Ga-Zn-O in the amorphous phase (Ga:Zn at. ratio 1:2), Zn atom (bonded to 4 O; 3.67 Å from the defect) at an O vacancy with one H 3.8 Å away (charge -1; as H on metal; the missing O was bonded to 2 Ga and 1 Zn; the metals nearest to the vacant site are Zn at 1.7 Å, Ga at 1.8 Å, Zn at 2.1 Å, Zn at 2.4 Å and Zn at 2.8 Å); r²SCAN (remark: not checked against measurements; a learned potential made the glass; metals trap two of the electrons, and in HSE06 such forms are almost never as stable as charge +1; without the cell's charged background, about 0.2 eV higher per unit of positive charge; with the core hole its sign may differ); initial-state Zn 1s core-level shift (CLS) from the mean Zn binding energy in the defect-free film: 0.04 eV; Zn 1s binding energy shift in the initial-state approximation, relative to the same atom without the defect: -0.11 eV
low-density amorphous structure of InGaZnO₄ at 5.53 grams per cubic centimetre, Zn atom (with a share of the trapped electrons; neighbours O at 1.98 and 1.98 Å; H at 1.94 Å; nearest metal Ga at 2.49 Å; 1.23 Å from the defect) at an O vacancy holding one H (charge -1; as H on metal; the missing O was bonded to 1 Ga and 2 Zn; nearest metals Zn at 1.2 Å, Zn at 1.8 Å, Ga at 1.9 Å, Zn at 3.3 Å and Ga at 3.8 Å); r²SCAN (remark: not checked against measurements; a learned potential made the glass; it may ionize in a larger cell; metals trap two of the electrons, and in HSE06 such forms are almost never as stable as charge +1; without the cell's charged background, about 0.2 eV higher per unit of positive charge; with the core hole its sign may differ); initial-state Zn 1s core-level shift (CLS) from the mean Zn binding energy in the defect-free film: 0.48 eV; Zn 1s binding energy shift in the initial-state approximation, relative to the same atom without the defect: 0.86 eV
In-Zn-O in the amorphous phase (In:Zn at. ratio 1:3), Zn atom (bonded to 5 O; 2.92 Å from the defect) at interstitial H (charge -1; as a hydroxyl; nearest metals Zn at 2.4 Å, Zn at 2.9 Å, In at 2.9 Å, Zn at 2.9 Å and In at 3.0 Å); r²SCAN (remark: not checked against measurements; a learned potential made the glass; it may ionize in a larger cell; metals trap two of the electrons, and in HSE06 such forms are almost never as stable as charge +1; includes a lasting rearrangement of the glass; without the cell's charged background, about 0.2 eV higher per unit of positive charge; with the core hole its sign may differ); initial-state Zn 1s core-level shift (CLS) from the mean Zn binding energy in the defect-free film: -0.40 eV; Zn 1s binding energy shift in the initial-state approximation, relative to the same atom without the defect: 0.09 eV
Ga-Zn-O in the amorphous phase (Ga:Zn at. ratio 1:5), Zn atom (bonded to 4 O; 3.85 Å from the defect) at an O vacancy (charge +2; the missing O was bonded to 2 Ga and 1 Zn; nearest metals Ga at 1.9 Å, Zn at 2.2 Å, Zn at 3.3 Å, Zn at 3.5 Å and Zn at 3.5 Å); r²SCAN (remark: not checked against measurements; a learned potential made the glass; includes a lasting rearrangement of the glass; without the cell's charged background, about 0.2 eV higher per unit of positive charge; with the core hole its sign may differ); initial-state Zn 1s core-level shift (CLS) from the mean Zn binding energy in the defect-free film: 0.42 eV; Zn 1s binding energy shift in the initial-state approximation, relative to the same atom without the defect: 0.50 eV
Ga-Zn-O in the amorphous phase (Ga:Zn at. ratio 1:1), Zn atom (bonded to 4 O; 3.32 Å from the defect) at interstitial H (charge -1; as H on metal; nearest metals Ga at 1.6 Å, Zn at 2.1 Å, Ga at 2.9 Å, Zn at 3.0 Å and Zn at 3.3 Å); r²SCAN (remark: not checked against measurements; a learned potential made the glass; usually not the lowest form at this charge; without the cell's charged background, about 0.2 eV higher per unit of positive charge; with the core hole its sign may differ); initial-state Zn 1s core-level shift (CLS) from the mean Zn binding energy in the defect-free film: -0.15 eV; Zn 1s binding energy shift in the initial-state approximation, relative to the same atom without the defect: -0.10 eV
non-crystalline In–Ga–Zn oxide with [In]:[Ga]:[Zn] = 2:1:3, Zn atom (bonded to 4 O; 2.47 Å from the defect) at interstitial H (charge -1; as a hydroxyl; nearest metals Zn at 2.5 Å, In at 2.7 Å, Zn at 2.7 Å, Zn at 2.8 Å and In at 3.1 Å); r²SCAN (remark: not checked against measurements; a learned potential made the glass; metals trap two of the electrons, and in HSE06 such forms are almost never as stable as charge +1; includes a lasting rearrangement of the glass; without the cell's charged background, about 0.2 eV higher per unit of positive charge; with the core hole its sign may differ); initial-state Zn 1s core-level shift (CLS) from the mean Zn binding energy in the defect-free film: 0.57 eV; Zn 1s binding energy shift in the initial-state approximation, relative to the same atom without the defect: -0.30 eV
In-Zn-O in the amorphous phase (In:Zn at. ratio 2:1), Zn atom (bonded to 4 O; 3.20 Å from the defect) at interstitial H (charge +1; as a hydroxyl; nearest metals Zn at 2.5 Å, In at 2.6 Å, In at 2.7 Å, In at 3.1 Å and Zn at 3.1 Å); r²SCAN (remark: not checked against measurements; a learned potential made the glass; includes a lasting rearrangement of the glass; without the cell's charged background, about 0.2 eV higher per unit of positive charge; with the core hole its sign may differ); initial-state Zn 1s core-level shift (CLS) from the mean Zn binding energy in the defect-free film: -0.15 eV; Zn 1s binding energy shift in the initial-state approximation, relative to the same atom without the defect: -0.31 eV
Ga-Zn-O in the amorphous phase (Ga:Zn at. ratio 2:1), Zn atom (bonded to 4 O; 3.76 Å from the defect) at an O vacancy holding one H (charge +1; as H on metal; the missing O was bonded to 3 Ga; nearest metals Ga at 1.8 Å, Ga at 1.9 Å, Ga at 2.9 Å, Ga at 3.5 Å and Zn at 3.5 Å); r²SCAN (remark: not checked against measurements; a learned potential made the glass; without the cell's charged background, about 0.2 eV higher per unit of positive charge; with the core hole its sign may differ); initial-state Zn 1s core-level shift (CLS) from the mean Zn binding energy in the defect-free film: -0.25 eV; Zn 1s binding energy shift in the initial-state approximation, relative to the same atom without the defect: 0.09 eV